Calculated properties

Compound & Theory & Remark & Energy to replace one rhodium atom with silver using the elemental solids as reservoirs [eV] & ΔE$_{seg}$ (this site minus the equivalent site at 4.3 Å depth) [eV] \\
\hline
substitutional Ag at a site 2.2 Å below the Rh(111) surface & rev-vdW-DF2 & this method missed its lab check on pure metals & 1.12 & -0.07 \\